Simulation summary

DFT (r2SCAN) gives CoNi2Si3P6 in C2 a volume of 17 Å³/atom.

rVV10 gives ordered GaTe0.5S0.5 in P-3m1, no. 164 a volume of 27 Å³/atom.